A strontium substitutional on magnesium (Sr_{Mg}) (site 2 of 2) in WScMg2O6 (R3) (1/8 substitution) was studied in r2SCAN+D3(BJ)-ATM+SOC, where its density of states N(E) averaged over approximately EF ± 0.4 eV equals 0.460 states/eV per atom.

Within r2SCAN+SOC, P substituting for Si (site 2 of 2) in ZrNb2Si2C5 (P3m1) (1 in 8) is found to have a density of states N(E) averaged over approximately EF ± 0.4 eV of 0.290 states/eV per atom.

RhMnAsO (P4/nmm) was studied in r2SCAN, where its density of states N(E) averaged over approximately EF ± 0.4 eV equals 0.226 states/eV per atom and its largest atomic spin magnetic moment equals 3.943 μ_B.

A lithium substitutional on gallium (Li_{Ga}) in GaMo2TiC2 (P63/mmc) (1/8 substitution) was studied in PBEsol, where its density of states N(E) averaged over approximately EF ± 0.4 eV equals 0.407 states/eV per atom.